Task: estimate the RPBE//r2SCAN+rVV10 result for the etch step *CoCl + *Cl → CoCl2(g) (the Co is an adatom, and takes Cl from the terrace) on Co(0001) with 7.1×10¹⁴ Cl/cm² on its terrace (surface unit cell of 0.84 nm²) (remark: not checked against measurements; the open-shell product is less sure; the product is barely a minimum).
Answer: desorption energy of the gaseous product 0.60 eV

Q: What does r2SCAN+rVV10//rev-vdW-DF2 give for Si3H8 adsorbed on Si-terminated C54-TiSi2(111) precovered with 8.8 Si per nm² (1.36 nm² cell) (remark: the same calculation in rev-vdW-DF2 missed its lab check on clean surfaces; an adsorbed state may be short-lived; it may split as it lands; it binds differently on the clean surface)?
A: The change in adsorption energy from the clean surface (positive if weaker) is 0.35 eV.

Q: What does rev-vdW-DF2 give for one B atom replacing one Si atom 0.4 Å under the Si-terminated (101̄2) face of TaSi₂ (boron relaxes away from the ideal site)?
A: The height of B above the clean surface's top atoms is -1.24 Å, the displacement of B from the lattice site is 0.93 Å, the distance from B to the nearest Si is 2.06 Å, the distance from B to the nearest Ta is 2.29 Å, the Bader charge of B is -1.25 e and the largest displacement of a host atom is 0.17 Å.

Q: What does HSE06 on r2SCAN geometries give for an O atom (bonded to 2 In, 1 Ga and 1 Zn; 2.80 Å from the defect) at an O vacancy holding one H (charge +1; as H on metal; the missing O was bonded to 1 In, 2 Ga and 1 Zn; nearest metals Ga at 1.8 Å, Zn at 2.1 Å, In at 2.3 Å, Ga at 2.3 Å and Ga at 3.4 Å) in amorphous InGaZnO4 (remark: such values missed their lab check; a learned potential made the glass)?
A: The quadrupole coupling C_Q of ¹⁷O is -2.24 MHz.